{"formula": "Cu₅Au₆Ga", "sg": "P2/m, monoclinic", "xc": "DFT-r2SCAN", "stiffness matrix element C44 [GPa]": 47.6, "stiffness matrix element C55 [GPa]": 6.9, "stiffness matrix element C66 [GPa]": 51.1, "stiffness matrix element C15 [GPa]": -5.8, "stiffness matrix element C25 [GPa]": 1.1, "stiffness matrix element C35 [GPa]": 4.9}
{"formula": "VPtGe", "sg": "P2₁/m, monoclinic", "xc": "DFT-r2SCAN", "stiffness matrix element C44 [GPa]": 103, "stiffness matrix element C55 [GPa]": 82.3, "stiffness matrix element C66 [GPa]": 84.0, "stiffness matrix element C15 [GPa]": -6.6, "stiffness matrix element C25 [GPa]": 1.1, "stiffness matrix element C35 [GPa]": -19.6}
{"formula": "Cr3Rh5", "sg": "Amm2", "xc": "DFT-r2SCAN", "stiffness matrix element C11 [GPa]": 403, "stiffness matrix element C12 [GPa]": 98.7, "stiffness matrix element C13 [GPa]": 112, "stiffness matrix element C22 [GPa]": 383, "stiffness matrix element C23 [GPa]": 137, "stiffness matrix element C33 [GPa]": 390}
{"formula": "cubic magnesium germanide", "xc": "DFT-r2SCAN", "stiffness matrix element C11 [GPa]": 124, "stiffness matrix element C12 [GPa]": 21.5, "stiffness matrix element C44 [GPa]": 48.5, "experiment": "C11 = 117.9 GPa, C12 = 23 GPa, C44 = 46.5 GPa"}
{"formula": "KCdB₃O₆", "sg": "C2/c, monoclinic", "xc": "DFT-r2SCAN", "stiffness matrix element C11 [GPa]": 93.6, "stiffness matrix element C12 [GPa]": 51.1, "stiffness matrix element C13 [GPa]": 27.0, "stiffness matrix element C22 [GPa]": 98.2, "stiffness matrix element C23 [GPa]": 26.7, "stiffness matrix element C33 [GPa]": 47.3}
{"formula": "SrTiO₃ (strontium titanium oxide)", "sg": "R3̄, rhombohedral", "xc": "DFT-r2SCAN", "stiffness matrix element C15 [GPa]": 22.6}
{"formula": "MgGeTe₂", "sg": "R3̄m, rhombohedral", "xc": "r²SCAN+rVV10", "stiffness matrix element C11 [GPa]": 97.8, "stiffness matrix element C12 [GPa]": 26.8, "stiffness matrix element C13 [GPa]": 35.5, "stiffness matrix element C33 [GPa]": 85.9, "stiffness matrix element C44 [GPa]": 37.9, "stiffness matrix element C14 [GPa]": 10.5}
{"formula": "La₂CoCu₂", "sg": "C2/m, monoclinic", "xc": "DFT-r2SCAN", "stiffness matrix element C44 [GPa]": 12.9, "stiffness matrix element C55 [GPa]": 24.4, "stiffness matrix element C66 [GPa]": 13.4, "stiffness matrix element C15 [GPa]": 1.3, "stiffness matrix element C25 [GPa]": 5.1, "stiffness matrix element C35 [GPa]": 6.5}